Computed values

NbVO5 (Cm, no. 8), under biaxial strain of -1.5% in the (001) plane by GGA-PBE => E_strain 5.456 meV/atom, mean biaxial stress (tension positive) -4.221 GPa